DFT results

At the DFT (r2SCAN) level, ZrIrAs (P-43m) shows a calculated density of 9.883 g/cm^3, a mean NN distance of 2.692 Å and an a of 6.222 Å.
At the PET-OMat-S+D3(BJ) (machine-learned potential) level, COTe (R3m, #160) shows a volume of 26.5 Å3/atom.
At the MACE-MPA-0 (machine-learned potential) level, intermetallic Ti2Ni7 (C2/m, #12) shows a volume of 12.1 Å3/atom.
According to DFT-PBEsol, intermetallic Ta2NbW5 (Amm2, #38) has a bulk elastic modulus of 277 GPa.